Simulation summary

Task: estimate the DFT-r2SCAN result for Ba₈SrAu₄ZrO₁₆ (space group P1, #1) (element: Au).
Answer: mean screening shift of the Au 4f7/2 core level 0.88 eV